Compound & Symmetry & Case & measured & Functional & Formation enthalpy [eV per atom] \\
\hline
orthorhombic C1 Mn1 Mo1 & Fdd2 & - & - & r2SCAN & -0.1 \\
Ca2MgO3 & Cmc21 & - & - & r2SCAN & -3.1 \\
tetragonal O4 Sn1 Ti2 & I4₁/a & - & - & r2SCAN+U+rVV10 & -2.5 \\
rhombohedral Ag2 Ni1 Pd2 & R-3m & - & - & r2SCAN & 0.0 \\
orthorhombic K2 Ni2 O12 P3 & P2₁2₁2₁ & - & - & r2SCAN & -1.9 \\
CoGaTaS5 & P3m1 & - & - & r2SCAN+rVV10 & -0.8 \\
Co2BeGe & P-6m2 & - & - & r2SCAN & 0.1 \\
tetragonal Fe1 Pd6 Tm1 & P4/mmm & - & - & r2SCAN & -0.5 \\
orthorhombic Ge1 Nb1 O6 Sc1 & Pbca & - & - & r2SCAN & -2.8 \\
Li2BeCl4 & I-42m & - & Li2BeCl4 (phase not stated): formation enthalpy = -1320 kJ/mol (298 K) & r2SCAN & -1.9 \\
monoclinic O2 Sr1 Y1 & P2/m & - & - & r2SCAN & -3.0 \\
trigonal Ca3 Co2 O5 & P-3m1 & - & - & r2SCAN+U & -2.4 \\
orthorhombic Al1 B4 Ti1 & Immm & - & - & r2SCAN & -0.5 \\
tetragonal Mo2 O4 Sr1 & I4₁/amd & - & - & r2SCAN+U & -2.3 \\
tetragonal Fe1 Ni3 & I4/mmm & - & - & r2SCAN & -0.1 \\
hexagonal B8 Ca15 & P-62m & NSP calculation & - & r2SCAN & 0.0 \\